Simulation summary

FePdPt2 (space group P4/mmm), -0.75% uniaxial strain along [110] | LDA+SOC | net magnetic moment μ 1.0 μ_B/atom
Ir2CoNi (space group C2/m), +1.5% uniaxial strain along [100] | HSE06 | net magnetic moment μ 1.1 μ_B/atom
TaZrMn4 (space group F-43m), on the lattice of HfZrMn4 | LDA | net magnetic moment μ 0.4 μ_B/atom
MnSc2O (space group R3m) | LDA | net magnetic moment μ 0.7 μ_B/atom
full-Heusler CrFe2Ga | r2SCAN (remark: doubtful) | net magnetic moment μ 1.2 μ_B/atom; vs measured: saturation moment per atom = 0.65 μB (L2_1)
MgCo5 (space group P-62m), on the lattice of MgRh5 | PBEsol (remark: doubtful: a control may not isolate what it is meant to, or may not be quite as described) | net magnetic moment μ 1.4 μ_B/atom
Ba2CaRuO6 (space group I4/m) | PBEsol+SOC (remark: not the ground state) | net magnetic moment μ 0.2 μ_B/atom
TbSBr (space group Pmmn) | r2SCAN+D3(BJ) (remark: not the ground state) | net magnetic moment μ 2.0 μ_B/atom